We ran HSE on La at the Zr position in zirconium orthosilicate (ZrSiO4) in #141 (net spin 1 μB at charge 0 and 0 μB at charge -1) (remark: depends on the cell's size) and found that its mass-weighted displacement ΔQ between the charge states (0/-1) is 3.21 amu^½ Å and its largest displacement of an atom between the charge states (0/-1) is 0.44 Å.

We ran DD-RSH-CAM on N at the Se position in ordered Mg0.25Zn0.75Se in #215 (an ordered alloy) (remark: a charge may not be stable; a lower state may be missing; a further charge may be stable; this method missed its lab check) and found that its highest stable charge is 2 e.

When gaseous ZrH2F2 (name: difluorodihydridozirconium) is calculated with binary-encounter-Bethe (BEB) theory on G0W0 levels//ωB97X-D3(BJ) (remark: not checked against measurements), the peak total electron-impact ionization cross section is 7.44 Å² and the electron energy at the peak of the ionization cross section is 89 eV.

When H-free amorphous silicon oxycarbide (9% C) with one extra Ir atom (mean over cells' lowest sites) is calculated with PBEsol on r2SCAN geometries (remark: not checked against measurements; the glass is a bond-switching model; this method may prefer other sites), the transition level above valence band (+1/-1) is 2.46 eV.

We ran LAK on r2SCAN geometries on an O atom (bonded to 1 In, 1 Ga and 1 Zn; 2.81 Å from the defect) at interstitial H (charge +1; as a hydroxyl; nearest metals In at 2.7 Å, In at 2.8 Å, Zn at 2.8 Å, Zn at 2.8 Å and Ga at 3.1 Å) in amorphous In-Ga-Zn oxide (In:Ga:Zn = 2:1:3) (remark: such values missed their lab check; a learned potential made the glass; includes a lasting rearrangement of the glass) and found that its quadrupole coupling C_Q of ¹⁷O is 5.04 MHz.

When Cr at the Al position in wurtzite aluminium nitride (charge 0, spin 3/2, about Cs symmetry, nucleus: Al with 4 N at 1.89 to 1.90 Å, 3.11 Å from the atom with the most spin, mean of 2 alike) is calculated with HSE (remark: the isotropic part lacks core polarization), the principal ²⁷Al hyperfine value (smallest in size) is 5.08 MHz, the principal ²⁷Al hyperfine value (middle in size) is 5.39 MHz and the principal ²⁷Al hyperfine value (largest in size) is 7.53 MHz.

When a bilayer of H-MoSeTe (Se-Mo-Te from the bottom) on H-MoSeTe (Te-Mo-Se from the bottom) in AbA BaB stacking (sites lettered from the bottom, anions in capitals) is calculated with r2SCAN+rVV10 (remark: not checked against measurements), the interlayer spacing between the facing atomic planes is 3.211 Å, the interlayer shear mode of rigid layers is 14.9 cm-1 and the interlayer breathing mode of rigid layers is 28.3 cm-1.

When the gas-phase ion-pair formation e⁻ + NbCl4(OtBu) → NbCl3(OtBu)⁺ + Cl⁻ + e⁻ is calculated with PBE0-D3(BJ)//ωB97X-D3(BJ) (remark: not checked against measurements), the thermochemical threshold energy at 0 K is 6.41 eV.